{"compound": "reaction HCOOH* + O* → HCOO* + OH* on Mo(110) precovered with 6.2 O per nm²", "system": "lateral cell area: 1.12 nm²", "method": "rev-vdW-DF2", "remark": "not checked against measurements", "reaction energy E_rxn, non-interacting separate adsorbates [eV]": -0.27}
{"compound": "reactant complex of the gas-phase ligand exchange AlH(CH3)2 + Al(N(CH3)2)3 → AlH(N(CH3)2)(CH3) + Al(N(CH3)2)2(CH3)", "system": "spin singlet", "method": "ωB97X-D3(BJ)", "length of the Al–C bond that is cleaved in the reaction [Å]": 1.96, "Al-C MBO (bond broken on reaction)": 1.15, "length of the Al–N bond that is cleaved in the reaction [Å]": 1.95, "Al-N MBO (bond broken on reaction)": 0.65, "Al–N separation for the bond created by the reaction [Å]": 1.95, "Mayer bond order of the new Al–N bond made by the reaction": 0.62}
{"compound": "gaseous Zr(CF3)Cl3", "system": "name: trichloro(trifluoromethyl)zirconium", "method": "binary-encounter-Bethe (BEB) theory on G0W0 levels//ωB97X-D3(BJ)", "remark": "not checked against measurements", "total EI cross section (100 eV) [Å²]": 18.2, "total EI cross section (200 eV) [Å²]": 15.1, "total EI cross section (500 eV) [Å²]": 9.16, "total EI cross section (1000 eV) [Å²]": 5.64}
{"compound": "gas-phase ion-pair formation e⁻ + NbF4(OtBu) → NbF4⁻ + OtBu⁺ (rearranged) + e⁻", "method": "r2SCAN-D4//ωB97X-D3(BJ)", "remark": "not checked against measurements", "thermodynamic threshold energy at 0 K [eV]": 8.74}
{"compound": "a bilayer of WSSe (S-W-Se from the bottom) on WSSe (Se-W-S from the bottom) in AbA BcB stacking", "system": "under a vertical pressure of 2 GPa, sites lettered from the bottom, anions in capitals", "method": "r2SCAN+rVV10", "remark": "not checked against measurements", "spacing of the atomic planes bounding the van der Waals gap [Å]": 2.890, "potential step ΔV (upper minus lower vacuum) [mV]": -95.0, "rigid-layer shear (C) mode frequency [cm-1]": 20.5, "ω_LBM (rigid layers) [cm-1]": 36.8, "ΔE_VB at K (two highest valence bands) [meV]": 102, "average electrostatic potential at the top-layer atoms relative to the bottom-layer atoms [mV]": -94.1}
{"compound": "monolayer SnSSe on monolayer SnS2, S-Sn-Se from the bottom, in AbC BcA stacking", "system": "bottom-up stacking notation, uppercase anions, strained into a commensurate 1×1 cell", "method": "optB86b-vdW", "remark": "not checked against measurements", "potential step ΔV (upper minus lower vacuum) [mV]": 332.5, "rigid-layer shear (C) mode frequency [cm-1]": 15.9, "ω_LBM (rigid layers) [cm-1]": 30.7}
{"compound": "AlN (aluminum nitride)", "system": "O-Zr pair (ON–ZrAl), charge 0, spin 1, about Cs symmetry, nucleus: Al with 1 O at 1.82 Å and 3 N at 1.85 to 1.88 Å, 3.21 Å from the atom with the most spin, mean of 2 alike", "method": "r2SCAN on HSE06 geometries", "remark": "the ground state is unsure", "quadrupole coupling constant C_Q(²⁷Al) [MHz]": 8.74, "Voronoi spin population of the atom [electrons]": 0.008}
{"compound": "amorphous In-Ga-Zn oxide (In:Ga:Zn = 2:1:3)", "system": "O atom (bonded to 3 Zn; to 1 In and 3 Zn without the defect; 2.66 Å from the defect) at an O vacancy holding two H (charge 0; as two H on metals; the missing O was bonded to 3 In and 1 Zn; nearest metals In at 2.0 Å, Zn at 2.3 Å, In at 2.5 Å, In at 2.5 Å and Zn at 2.6 Å)", "method": "HSE06 on r2SCAN geometries", "remark": "such values missed their lab check; a learned potential made the glass", "¹⁷O quadrupolar coupling constant C_Q [MHz]": 3.99}
{"compound": "(2×1) Si(100) with H on every dimer atom, one each", "system": "etch step I(g) → I (on its neighbour Si), with the surface's Si-Si (the named bond) parted, and Si-H formed (the first reaction of I• near the Si-Si dimer bond of (*Si)2(*SiH)SiI), A = 1.18 nm² per surface cell", "method": "r2SCAN+rVV10", "remark": "the etchant has already bound at the start; the saddle may be that of another motion; without the halogen atom's spin-orbit coupling", "ZPE(TS) − ZPE(separated reactants) [eV]": -0.01}
{"compound": "fluorine-passivated wurtzite ZnO(10-10) with 11.9 fluorine atoms per nm²", "system": "ligand transfer F* + SiH4 → H* + SiH3F, which hands H to a top Zn atom (originally bonded to 4 F and 1 O), A = 1.34 nm² per surface cell", "method": "rev-vdW-DF2//r2SCAN+rVV10", "remark": "not checked against measurements; the surface is metastable, as it has a lower form", "adsorption energy of the reactant in the initial state, negative when bound [eV]": -0.23, "ΔE_rxn (separated reactants → separated products) [eV]": 0.16, "energy of the adsorbed products relative to the separated reactants, before desorption [eV]": -0.34, "product desorption energy [eV]": 0.49, "energy of the separated products relative to the separated reactants, in the most stable surface configuration found [eV]": -0.18}
{"compound": "amorphous In-Ga oxide (In:Ga = 1:5)", "system": "O atom (neighbours Ga at 1.90 Å (which has 4 O), Ga at 1.98 Å (4 O), Ga at 2.01 Å (4 O); 1.87 Å from the defect) at an O vacancy (charge +2; the missing O was bonded to 3 Ga; nearest metals Ga at 1.8 Å, Ga at 1.9 Å, Ga at 3.3 Å, Ga at 3.5 Å and Ga at 3.6 Å)", "method": "HSE06 ΔSCF on r2SCAN geometries", "remark": "not checked against measurements; a learned potential made the glass; includes a lasting rearrangement of the glass; without the cell's charged background, about 0.2 eV higher per unit of positive charge", "E_B(O 1s) − ⟨E_B(O 1s, defect-free film)⟩ [eV]": 0.93}
{"compound": "reaction Ru(C6H6)(chd)* → Ru(chd)* + C6H6* on Al-terminated RuAl(100) precovered with 14.9 Al per nm²", "system": "1.61 nm² cell, chd: 1,3-cyclohexadiene", "method": "rev-vdW-DF2", "remark": "this method missed its lab check on clean surfaces' barriers; the barrier may be too high, as the path starts above the reactants' lowest state; the layer is metastable; DFT didn't follow the whole path; the clean surface's value is doubtful", "TS energy shift, covered minus clean surface, gas-referenced [eV]": -0.16}
{"compound": "β-Si3N4(0001) with 6.0 NH2 and 6.0 NH per nm²", "system": "etch step (*N)2(*NH)Si(OH) + HF(g) + H2O(g) → (*N)2SiF(OH)···*NH2 + H2O(g) (HF adding across the Si-N back bond (to *NH), with H2O as the proton's relay), 1.50 nm² cell", "method": "transition-state theory on HSE06-D3(BJ)//r2SCAN+rVV10 with a CCSD(T) cluster correction", "remark": "r2SCAN+rVV10 missed its lab check on barriers; a proton is already shared or passed in the adsorbed state; the products lie above the transition state; this method's largest rise lies between other states", "decadic logarithm of the barrier-crossing rate constant in s⁻¹ from the adsorbed state at 25 °C": -10.3, "decadic logarithm of the barrier-crossing rate constant in s⁻¹ from the adsorbed state at 250 °C": -0.8, "decadic logarithm of the barrier-crossing rate constant in s⁻¹ from the adsorbed state at 600 °C": 4.2}
{"compound": "metathesis reaction TiHI3 + AlH3 → TiH2I2 + AlH2I in the gas phase", "method": "ωB97X-D3(BJ)", "Ti–I interatomic distance for the bond that reacts in the first reactant [Å]": 2.49, "Mayer bond order (MBO) of the reactive Ti–I bond in the first reactant": 1.28, "Hirshfeld charge q_Ti in reactant 1 [e]": 0.24, "length of the aluminum–hydrogen bond that reacts in the second reactant [Å]": 1.59, "Mayer bond order of the second reactant's reacting aluminum–hydrogen bond": 0.95, "Hirshfeld charge of the aluminum atom in the second reactant [e]": 0.49}
{"compound": "GaAs (gallium arsenide)", "space_group": "F-43m", "system": "pure shear stress on the (111) plane in the [1-10] direction", "method": "r2SCAN", "remark": "this method missed its lab check", "ideal shear strength (first maximum of the true stress) [GPa]": 7.37, "ideal-strength-to-shear-modulus ratio": 0.190}
{"compound": "Si vacancy close to the SiO2/strained Si0.75Ge0.25(110) interface (in-plane lattice constant of Si)", "system": "d = 0.8 Å from interface 2 into Si0.75Ge0.25, O_1Si_3 coordination, Fermi level at the Si0.75Ge0.25 valence-band maximum, Si reference", "method": "HSE06", "remark": "one site in one model; includes a wider rearrangement of the stack; its rebonding leaves an atom further out short of a bond; not checked against measurements", "ΔH_f (q = +1) [eV]": 3.23}
{"compound": "the reaction SiHCl3* → SiHCl2* + Cl* on Si-terminated C54-TiSi2(111) precovered with 3.7 N(CH3)2 per nm²", "system": "1.36 nm² cell", "method": "RPBE//rev-vdW-DF2", "remark": "not checked against measurements; the layer rearranges into a higher form than its reference, and a lower one may exist", "reaction energy E_rxn, non-interacting separate adsorbates [eV]": 0.61}
{"compound": "tetragonal (P42/nmc) Hf0.5Zr0.5O2 co-doped with 6.25 at.% Y and 6.25 at.% Ta (cation basis)", "system": "on a (001) polar-phase template at -2% epitaxial strain, in its own energetically favored orientation, one Hf14Zr14Y2Ta2O64 quasirandom configuration", "method": "PBEsol", "remark": "the same calculation in r2SCAN+rVV10 missed its lab check", "ΔE vs. polar Pca21 film [meV per formula unit]": 24.8}
{"compound": "the reaction CH3CH(CH3)OH* → CH3CH(CH3)O* + H* on Ru(0001) precovered with 1.9 chd per nm²", "system": "1.59 nm² cell, chd: 1,3-cyclohexadiene", "method": "rev-vdW-DF2", "remark": "this method missed its lab check on clean surfaces' barriers", "forward activation barrier from the adsorbed reactant [eV]": 0.47}
{"compound": "Mo adatom on MoSi2(110) (C11b, Mo/Si termination)", "system": "unreconstructed", "method": "r2SCAN", "remark": "this method missed its lab check on pure metals' adatoms; its lowest form is Mo on Si's site plus Si adatom; uses lower magnetic states in which it wasn't relaxed; this ideal face wouldn't be stable in equilibrium", "migration energy E_m for motion along [-110] [eV]": 1.87, "hopping barrier along [-110] measured from the deepest metastable state on the hop path [eV]": 0.29, "activation energy for migration across [-110] [eV]": 1.74, "migration barrier across [-110] relative to the lowest metastable state on the path [eV]": 0.16}
{"compound": "amorphous Ga-Zn-O with Ga:Zn = 1:5", "system": "O atom (bonded to 1 Ga and 3 Zn; 2.83 Å from the defect) at an O vacancy (charge +2; the missing O was bonded to 4 Zn; nearest metals Zn at 2.0 Å, Zn at 2.2 Å, Zn at 2.6 Å, Zn at 2.9 Å and Zn at 3.3 Å)", "method": "r2SCAN", "remark": "not checked against measurements; a learned potential made the glass; without the cell's charged background, about 0.2 eV higher per unit of positive charge; with the core hole its sign may differ", "initial-state O 1s core-level shift (CLS) from the mean O binding energy in the defect-free film [eV]": 0.70, "initial-state oxygen 1s core-electron binding energy minus that of the same atom without the defect [eV]": 0.40}
{"compound": "low-density a-InGaZnO4 (ρ = 4.75 g/cm³)", "system": "In atom (with a share of the trapped electrons; neighbours O at 2.14, 2.22 and 2.27 Å; nearest metal Ga at 3.00 Å; 1.71 Å from the defect) at an O vacancy holding one H (charge -1; as H on metal; the missing O was bonded to 2 In, 1 Ga and 1 Zn; nearest metals In at 1.7 Å, Ga at 2.0 Å, In at 2.4 Å, Zn at 2.7 Å and Zn at 3.4 Å)", "method": "r2SCAN", "remark": "a learned potential made the glass; it may ionize in a larger cell; metals trap two of the electrons, and in HSE06 such forms are almost never as stable as charge +1", "change in atomic-sphere s occupancy Δn_s (same atom, with the defect minus without)": 0.24}
{"compound": "clean In0.5Ga0.5As(110)", "system": "Cl atom (in ClH2Si; bonded to Si) of reacted SiH2Cl2 (split into ClH2Si (on As) and Cl (on Ga)), coverage = 0.69/nm2", "method": "PBEsol ΔSCF on r2SCAN+rVV10 geometries", "remark": "not checked against measurements; the alloy is an ordered stand-in; other products may be lower", "E_B(Cl 2p3/2) − E_B(Cl 2p3/2, Cl bonded to Si in SiH2Cl2 gas) [eV]": -1.70}
{"compound": "polar orthorhombic (Pca21) Hf0.5Zr0.5O2 with Y on 12.5% of the cation sites and Mo on 6.25% of the cation sites", "system": "stress-free, one quasi-random Hf13Zr13Y4Mo2O64 cell, single domain, axis 1 the long one and 3 along the polarization as counted from fluorite", "method": "LDA", "remark": "not checked against measurements", "piezoelectric coefficient e33 [C/m2]": -1.87, "piezoelectric coefficient e31 [C/m2]": -1.61, "piezoelectric coefficient e32 [C/m2]": -1.67, "piezoelectric coefficient e15 [C/m2]": -0.21, "piezoelectric coefficient e24 [C/m2]": 0.78}